Task: estimate the LDA result for Al2PAs (space group P3m1, No. 156).
Answer: crystal density 3.118 g/cc, mean nearest-neighbor separation 2.382 Å, lattice parameter along the a axis 3.910 Å, lattice constant c 6.429 Å and ⟨d⟩ from the Al site to its 4 NNs 2.400 Å

Q: What does r²SCAN+rVV10 give for HfNbN2 (space group P-6m2, No. 187) (remark: doubtful: it includes the strain energy of another functional's geometry)?
A: The E_form is -1.49 eV atom⁻¹.

Q: What does r2SCAN give for Pt6GeSi2 (space group P-6) (-1% uniaxial strain along [0001])?
A: The volume is 14.8 Å3/atom.

Q: What does PBEsol give for white tin (Sn) (remark: without LO-TO splitting)?
A: The ω_max(Γ) is 134 cm^-1.
In experiments on it, the highest zone-centre phonon is 132.5 cm⁻¹ (β-Sn, Γ5 mode, neutron scattering).